Simulation summary

1. H-terminated Si(001)-(2×1) with rebonded SB steps, reaction SiH3(g) + H* → SiH4(g) (abstraction by a radical) at a surface Si atom that is rebonded to a step, 4.73 nm² cell: r²SCAN+rVV10 transition-state interatomic distance of the Si–H bond made in the reaction 2.11 angstrom, d(Si–H) at the TS (bond cleaved) 1.56 angstrom, lower bound on the imaginary vibrational wavenumber of the transition state 337 cm-1